Calculated properties

rev-vdW-DF2 run on O in place of one Nb atom 4.1 Å below the Si-terminated NbSi2(10-12) surface, O relaxes off the site (remark: this method missed its lab check on pure metals) finished: substitution energy (O taken from gaseous H2O minus H2, Nb returned to solid Nb) = 4.01 eV
scalar-relativistic PBE0 run on an isolated pair of neutral O and Si atoms, lowest electronic state found, head-on collision, by centre-of-mass energy (remark: not checked against measurements) finished: distance of closest approach (at 1000 eV) = 0.3178 Å, distance of closest approach (at 3000 eV) = 0.1874 Å
scalar-relativistic MP2 run on isolated neutral Ge–Os atom pair, lowest electronic state found, classical scattering by the repulsive part of the potential, by centre-of-mass energy (remark: not checked against measurements; less sure, as one determinant describes the pair poorly) finished: momentum-transfer cross section (at 100 eV) = 4.56 Å²
r2SCAN run on amorphous In-Ga-Zn oxide (In:Ga:Zn = 1:1:2), O atom (neighbours Ga at 1.88 Å (which has 4 O), Zn at 2.00 Å (4 O), In at 2.10 Å (4 O), Zn at 2.21 Å (5 O); 3.78 Å from the defect) at an O vacancy (charge +1; the missing O was bonded to 2 In and 2 Zn; nearest metals In at 2.0 Å, Zn at 2.0 Å, In at 2.5 Å, Zn at 2.6 Å and Zn at 3.5 Å) (remark: a learned potential made the glass; this form is never the stable one in HSE06) finished: net s spin on the atom (in its PAW sphere) = 0.003 electrons, net p spin on the atom (in its PAW sphere) = 0.040 electrons
rev-vdW-DF2 run on P in place of one Pd atom in the top plane of the Pd(111) surface finished: height of P above the clean surface's top atoms = -0.42 Å, displacement of P from the lattice site = 0.54 Å, distance from P to the nearest Pd = 2.33 Å, Bader charge of P = 0.18 e, largest displacement of a host atom = 0.25 Å
optB88-vdW//rev-vdW-DF2 run on AlHF2_ads on ruthenium (0001) (remark: the same calculation in rev-vdW-DF2 missed its lab check) finished: adsorption energy (negative if bound) = -2.35 eV, formation energy (against Al(s), HF(g) and H2(g)) = -4.85 eV
RPBE//rev-vdW-DF2 run on SiH3 on Cl/Rh(111) at an Cl precoverage of 4.0 atoms/nm², 1.01 nm² cell (remark: the same calculation in rev-vdW-DF2 missed its lab check on clean surfaces; an adsorbed state may be short-lived) finished: formation energy (against SiH4(g) and H2(g)) = -1.12 eV
r2SCAN+rVV10 run on polar orthorhombic Hf0.5Zr0.5O2(111) thin film (space group Pca2_1) with rhodium (111) top and bottom electrodes shorted together, 8 cation planes thick, ordered alloy, fcc Rh strained to fit the film, abrupt single-domain model, polarization counted from cubic fluorite (remark: this method missed its lab check; includes any change in the interface's bonding) finished: change in the electron barrier on polarization switching (pointing away from the electrode minus toward it) = -0.11 eV, change in the electron barrier on polarization switching (pointing away from the electrode minus toward it, scaled to a thick film) = -0.11 eV, effective screening length = -0.015 Å
RPBE-D3//r2SCAN+rVV10 run on GaEt3 adsorbed on Si(111), with one H on each top Si atom, coverage 0.87 per nm², intact (remark: not checked against measurements) finished: adsorption energy (negative if bound) = -0.53 eV
r2SCAN+rVV10 run on shorted FeCAP made of (001)-oriented Pca21 Hf0.5Zr0.5O2 and Al(110) electrodes, 8 cation planes thick, ordered alloy, fcc Al strained to fit the film, abrupt single-domain model, polarization counted from cubic fluorite (remark: not checked against measurements; the electrode is strained by up to 6.9%; an electrode reconstructed) finished: out-of-plane zero-field polarization of the structure in the film's middle (counted from cubic fluorite) = 57.8 μC/cm², electric displacement field in the film's middle = 58.6 μC/cm², out-of-plane strain in the film's middle (relative to the bulk at the same in-plane lattice) = -0.2 %
r2SCAN run on alpha-quartz GeO2 (space group P3_121), nitrogen incorporated on the oxygen sublattice (N(O)), charge -1, atom: Ge with 1 N at 1.75 Å and 3 O at 1.79 to 1.80 Å, 1.8 Å from the defect finished: Bader charge of Ge (ground state) = 2.35 e, change in the Bader charge of Ge (from the perfect crystal) = -0.17 e
LAK on r2SCAN geometries run on amorphous mixed oxide of indium, gallium and zinc in the atomic proportions 4:2:3, O atom (bonded to 1 In, 2 Ga and 1 Zn at 1.86 to 2.17 Å), defect-free, quenched sample 1 (remark: such values missed their lab check; a learned potential made the glass) finished: quadrupole coupling C_Q of ¹⁷O = 2.85 MHz
LAK on r2SCAN geometries run on amorphous mixed oxide of indium, gallium and zinc in the atomic proportions 2:1:1, Ga atom (bonded to 5 O; 3.54 Å from the defect) at interstitial H (charge -1; as a hydroxyl; nearest metals In at 2.8 Å, In at 2.8 Å, In at 2.9 Å, In at 3.0 Å and In at 3.1 Å) (remark: such values missed their lab check; a learned potential made the glass; it may ionize in a larger cell; metals trap two of the electrons, and in HSE06 such forms are almost never as stable as charge +1; includes a lasting rearrangement of the glass) finished: quadrupole coupling C_Q of ⁷¹Ga = -11.6 MHz
r2SCAN on HSE06 geometries run on monoclinic HfO2 (space group P2_1/c), ruthenium in an interstitial position (Ru(i)), charge -1, spin 1/2, about C1 symmetry, nucleus: Hf with 7 O at 2.11 to 2.29 Å and 1 Ru at 2.72 Å, 2.72 Å from the atom with the most spin (remark: hardly checked against measurements for such a metal; this charge is never the stable one; the isotropic part lacks core polarization) finished: isotropic ¹⁷⁷Hf hyperfine coupling a = -8.47 MHz, axial ¹⁷⁷Hf hyperfine coupling b (A∥ = a + 2b) = -0.57 MHz
HSE06 on r2SCAN geometries run on a-GaZnO (Ga:Zn = 2:1), nearest metal to an H on metal at an O vacancy holding one H (charge -1; with two electrons trapped on metals) (remark: such values missed their lab check; a learned potential made the glass; most sites are probably less stable than at charge +1) finished: size of the quadrupole coupling C_Q of ⁷¹Ga (mean over 4 sites where that is Ga) = 23.5 MHz, size of the quadrupole coupling C_Q of ⁷¹Ga (lowest of 4 sites where that is Ga) = 12.7 MHz, size of the quadrupole coupling C_Q of ⁷¹Ga (highest of 4 sites where that is Ga) = 40.4 MHz, scatter (1σ) of the size of the quadrupole coupling C_Q of ⁷¹Ga (over 4 sites where that is Ga) = 12.1 MHz
DD-PBE0 on HSE06 geometries run on indium gallium zinc oxide (InGaZnO4) (space group P2/m, No. 10), substitutional technetium impurity at the gallium site, Ga and Zn ordered in rows, charge +3, spin 1/2, about Cs symmetry, nucleus: Ga with 5 O at 1.84 to 2.09 Å, 3.44 Å from the atom with the most spin, mean of 2 alike (remark: the isotropic part lacks core polarization) finished: isotropic ⁶⁹Ga hyperfine coupling a = 5.96 MHz, axial ⁶⁹Ga hyperfine coupling b (A∥ = a + 2b) = 0.57 MHz